Simulation summary

tungsten monocarbide [P-6m2], vacancy-assisted Si migration, on W's site, paired with a vacancy of W
functional: r²SCAN
Bader charge of Si in the lowest-energy configuration: 2.74 e
magnetic moment of Si in the lowest-energy state: 0.0 μB
defect relaxation volume in the ground state: -0.3 Å³
closest Si-C contact in the lowest-energy structure: 1.79 angstrom

a-HfO2 (6.7 OH/nm²), Si atom (in C3H9Si; bonded to 3 C, and to O of the surface) of the adsorbed product of the step O-H* + SiMe3(NMe2) → O-SiMe3* + HNMe2, coverage 0.84 per nm²
functional: r²SCAN on r²SCAN+rVV10 geometries
remark: one small patch, and a learned potential made the glass; the product may have lower forms
net Bader charge of the silicon atom in the ground state: 2.90 e
Bader charge on Si in the core-hole state, including the charge of the hole: 2.23 e
Bader electrons gained by the adsorbate upon core-hole creation (overestimates the charge transfer): 0.24

unpassivated silicon (100) in the p(2×2) tilted-dimer structure, surface Si atom (bonded to 3 Si, and to C of the adsorbate; 0.3 Å below the adsorbate-free surface's top heavy atom; one of 2 alike) beside intact adsorbed aniline, coverage 0.85 per nm²
functional: r²SCAN on r²SCAN+rVV10 geometries
net Bader charge of the silicon atom in the ground state: 0.53 e
Bader charge on Si in the core-hole state, including the charge of the hole: -0.82 e

clean CoSi2(111) surface with Si–Co–Si trilayer termination, Si atom (in Cl5Si2; bonded to 2 Cl and Si, and to Co of the surface) of reacted Si2Cl6 (split into Cl5Si2 (on Co) and Cl (on Co and Si)), coverage 0.91 per nm²
functional: r²SCAN on r²SCAN+rVV10 geometries
remark: other products may be lower
net Bader charge of the silicon atom in the ground state: 1.52 e
Bader charge on Si in the core-hole state, including the charge of the hole: 0.58 e
Bader electrons gained by the adsorbate upon core-hole creation (overestimates the charge transfer): 0.95

a-SiO2 (4.1 Si-CH3/nm²), surface Si atom (bonded to 4 O, and to O of the adsorbate; 3.3 Å below the adsorbate-free surface's top heavy atom) beside intact adsorbed Hf(OMe)4, coverage 0.69 per nm²
functional: r²SCAN on r²SCAN+rVV10 geometries
remark: one small patch, and a learned potential made the glass
net Bader charge of the silicon atom in the ground state: 3.24 e
Bader charge on Si in the core-hole state, including the charge of the hole: 3.41 e

clean (010)-oriented NiSi surface (Pnma convention, b shorter than a and c), surface Si atom (bonded to Si and 3 Ni, and to 2 O of the adsorbate; 0.6 Å above the adsorbate-free surface's top heavy atom) beside reacted RuO4 (split into O3Ru (on Ni and Si) and O (on Si)), coverage 0.89 per nm²
functional: r²SCAN on r²SCAN+rVV10 geometries
remark: the thin slab distorts; the surface is metastable, as it has a lower form; other products may be lower
net Bader charge of the silicon atom in the ground state: 1.82 e
Bader charge on Si in the core-hole state, including the charge of the hole: 1.29 e

Mo(110), with half a layer of O in threefold hollows (2×1), Si atom (bonded to 2 H and 2 I) of intact adsorbed SiH2I2, coverage 0.89 per nm²
functional: r²SCAN on r²SCAN+rVV10 geometries
remark: at best metastable, as a reacted form is lower
net Bader charge of the silicon atom in the ground state: 2.30 e
Bader charge on Si in the core-hole state, including the charge of the hole: 0.91 e
Bader electrons gained by the adsorbate upon core-hole creation (overestimates the charge transfer): 0.87

gallium monoarsenide, Si substitutional on As paired with the As vacancy, charge 0, atom: Si with 4 Ga at 2.34 to 2.41 Å, part of the defect
functional: r²SCAN
net Bader charge on Si in the ground state: -0.08 e

Si2N2O [Cmc21], F on O's site next to P on Si's site, charge -2
functional: r²SCAN
QTAIM charge of a single Si atom 3.3 Å away from the defect centre: 3.13 e
QTAIM charge of a single N atom 3.4 Å away from the defect centre: -2.31 e
average partial charge from Bader analysis of 2 nitrogen atoms 3.9 Å away from the defect center: -2.30 e
QTAIM charge of a single O atom 4.0 Å away from the defect centre: -1.65 e
QTAIM charge of a single N atom 4.1 Å away from the defect centre: -2.31 e
QTAIM charge of a single O atom 4.1 Å away from the defect centre: -1.65 e

β-trisilicon tetranitride, nitrogen–silicon divacancy, charge -3, on the N site with 3 Si at 1.73 Å, atom: Si with 3 N at 1.77 to 1.80 Å, 1.5 Å from the defect
functional: r²SCAN
remark: the vacancy's electrons may be shared out unevenly
net Bader charge on Si in the ground state: 2.27 e
Δq_Bader(Si) relative to the pristine bulk: -0.81 e

bare (0001)-oriented ruthenium surface, Si atom (bonded to N and 3 C) of intact adsorbed SiMe3(NMe2), coverage 0.99 per nm²
functional: r²SCAN on r²SCAN+rVV10 geometries
net Bader charge of the silicon atom in the ground state: 2.84 e

bare (111)-oriented copper surface, Si atom (in Cl3Si; bonded to 3 Cl, and to Cu of the surface) of reacted SiCl4 (split into Cl3Si (on Cu) and Cl (on Cu)), coverage 1.14 per nm²
functional: r²SCAN on r²SCAN+rVV10 geometries
remark: other products may be lower
net Bader charge of the silicon atom in the ground state: 2.01 e
Bader charge on Si in the core-hole state, including the charge of the hole: 1.34 e
Bader electrons gained by the adsorbate upon core-hole creation (overestimates the charge transfer): 0.95

4H-carborundum, O interstitial paired with the O interstitial, 4H polytype, charge -2, atom: Si with 2 O at 1.63 to 1.77 Å and 3 C at 1.88 to 2.00 Å, 1.6 Å from the defect
functional: r²SCAN
net Bader charge on Si in the ground state: 2.89 e
Δq_Bader(Si) relative to the pristine bulk: 0.16 e

metal-insulator-metal stack (amorphous Al2O3, Mo(110) electrodes, O excess of 6.2 atoms/nm²), added Si atom (bonded to 4 O at 1.60 to 1.64 Å; 2.9 Å into the amorphous Al2O3 from the electrode's outer plane) at Si on Al's site (2.9 Å into the amorphous Al2O3 from the electrode's outer plane) in a stack
functional: r²SCAN
remark: one small model of the interface; the stack has a lower, rebuilt form; includes a wider rearrangement of the stack
ground-state net Bader charge on the silicon atom: 3.33 e
number of electrons gained by the core-ionized atom in bands within ~1 eV of E_F: 0.03

ruthenium monoaluminide [Pm-3m], Si substituting for Al at the (112) antiphase boundary, with a shift of 1/2[11-1], after sliding sideways from the ideal structure
functional: r²SCAN
Bader charge of Si at the site nearest the fault plane: 0.24 e
nearest-neighbour distance of Si at the site closest to the fault plane: 2.385 angstrom
Q_Bader(Si), far from the fault: 0.58 e
distance between Si and its closest neighboring atom, far from the fault: 2.525 angstrom
defect relaxation volume away from the fault, in the bulk-like region: -2.3 Å³

clean (10-10) surface of AlN, Si atom (in F3Si; bonded to 3 F, and to N of the surface) of reacted SiF4 (split into F3Si (on Al and N) and F (on Al)), coverage 1.08 per nm²
functional: r²SCAN on r²SCAN+rVV10 geometries
remark: other products may be lower
net Bader charge of the silicon atom in the ground state: 3.20 e
Bader charge on Si in the core-hole state, including the charge of the hole: 3.35 e
Bader electrons gained by the adsorbate upon core-hole creation (overestimates the charge transfer): 0.45

an extra Si atom in amorphous TaC, relaxed from the largest voids, mean over sites
functional: r²SCAN
remark: a learned potential made the glass
Q_B(Si), relaxed site: 0.90 e
atomic volume of Si at its relaxed site from Bader analysis: 11.4 Å³
magnetic moment of Si at rest: 0.0 μB
separation of the silicon atom from its closest neighbor in the relaxed state: 1.92 angstrom

clean (100) surface of TiN, Si atom (in Cl3Si; bonded to 3 Cl, and to Ti of the surface) of reacted SiCl4 (split into Cl3Si (on Ti) and Cl (on Ti)), coverage 0.86 per nm²
functional: r²SCAN on r²SCAN+rVV10 geometries
remark: other products may be lower
net Bader charge of the silicon atom in the ground state: 1.58 e
Bader charge on Si in the core-hole state, including the charge of the hole: 1.08 e
Bader electrons gained by the adsorbate upon core-hole creation (overestimates the charge transfer): 0.78

bare (111)-oriented iridium surface, Si atom (in Cl2Si; bonded to 2 Cl, and to 3 Ir of the surface) of reacted SiH2Cl2 (split into Cl2Si (on Ir) and 2 × H (on Ir)), coverage 0.98 per nm²
functional: r²SCAN on r²SCAN+rVV10 geometries
remark: other products may be lower
net Bader charge of the silicon atom in the ground state: 2.25 e
Bader charge on Si in the core-hole state, including the charge of the hole: 1.10 e
Bader electrons gained by the adsorbate upon core-hole creation (overestimates the charge transfer): 1.71